{"formula": "Ag1 Cu1 Hg1 S4 Sn1", "sg": "I-4, no. 82", "xc": "r²SCAN", "modulus of elasticity in shear [GPa]": 19, "tensile modulus [GPa]": 51}
{"formula": "Al1 Mn1 Pt2", "sg": "I4/mmm, no. 139", "xc": "r²SCAN", "modulus of elasticity in shear [GPa]": 79, "tensile modulus [GPa]": 208}
{"formula": "Cu1 Rh2 Ti1", "sg": "P4/mmm, no. 123", "xc": "r2SCAN+rVV10", "modulus of elasticity in shear [GPa]": 92, "tensile modulus [GPa]": 244}
{"formula": "SbAsTeSe2", "sg": "R3m", "xc": "r2SCAN+D4", "modulus of elasticity in shear [GPa]": 22, "tensile modulus [GPa]": 54}
{"formula": "Nb1 Pd1 Te5", "sg": "Pnma, no. 62", "xc": "r2SCAN+rVV10", "modulus of elasticity in shear [GPa]": 16, "tensile modulus [GPa]": 41}
{"formula": "Hf2 Se3", "sg": "Cc, no. 9", "xc": "r2SCAN+rVV10", "modulus of elasticity in shear [GPa]": 49, "tensile modulus [GPa]": 122}
{"formula": "Al2 Pd1 Ru1", "sg": "P4/mmm, no. 123", "xc": "r²SCAN", "modulus of elasticity in shear [GPa]": 105, "tensile modulus [GPa]": 267}
{"formula": "U3Zr5N8", "sg": "R-3m", "xc": "r²SCAN", "modulus of elasticity in shear [GPa]": 118, "tensile modulus [GPa]": 304}
{"formula": "B2 ScAg", "sg": "Pm-3m, no. 221", "xc": "r²SCAN", "modulus of elasticity in shear [GPa]": 34, "tensile modulus [GPa]": 91}
{"formula": "apatite-type Ba5(AsO4)3F", "xc": "r2SCAN+rVV10", "modulus of elasticity in shear [GPa]": 29, "tensile modulus [GPa]": 76}
{"formula": "Ba3 Ge1 O5", "sg": "P4/ncc, no. 130", "xc": "r²SCAN", "modulus of elasticity in shear [GPa]": 38, "tensile modulus [GPa]": 95}
{"formula": "AcPt2In", "sg": "P63/mmc", "xc": "r²SCAN", "modulus of elasticity in shear [GPa]": 34, "tensile modulus [GPa]": 91}